At the DFT-r2SCAN level, a (210)-oriented AgSn$_3$Te$_4$ surface (space group Pm-3m, cubic) shows a surface energy of 0.28 J/m^2.

According to DFT-r2SCAN, a (0001)-oriented La$_2$ON surface (space group R-3m, rhombohedral) has a surface energy of 1.14 J/m^2.

According to DFT-r2SCAN, the (101) surface of Li2MgO2 (space group Ibca) has a surface energy of 1.22 J/m^2.

According to r²SCAN+rVV10, a (3-1-21)-oriented LiSc$_6$RuI$_{12}$ surface (space group R-3, rhombohedral) has a surface energy of 0.25 J/m^2.